DFT results

Zr2CuBi3 (space group P-4m2)
functional: r²SCAN+rVV10
shear modulus: 43 GPa
Young's modulus: 111 GPa

Ti₁₂N₁₃ (space group P3̄m1, trigonal)
functional: r²SCAN+rVV10
shear modulus: 195 GPa
Young's modulus: 479 GPa

Ti₄VN₅ (space group I4/m, tetragonal)
functional: r2SCAN
shear modulus: 197 GPa
Young's modulus: 481 GPa

NaLiMgSn₂Se₄ (space group R3m, rhombohedral)
functional: r²SCAN+rVV10
shear modulus: 20 GPa
Young's modulus: 52 GPa

PrRuSi (space group P4/nmm)
functional: PBEsol
shear modulus: 50 GPa
Young's modulus: 125 GPa

Al17P18H3 (space group Cm)
functional: r2SCAN
shear modulus: 46 GPa
Young's modulus: 116 GPa

Ba₂GaNbO₆ (space group P6₃/mmc, hexagonal)
functional: r2SCAN
shear modulus: 85 GPa
Young's modulus: 215 GPa

MnGa₃Nb₁₁WO₃₆ (space group P1, triclinic)
functional: r2SCAN
shear modulus: 51 GPa
Young's modulus: 126 GPa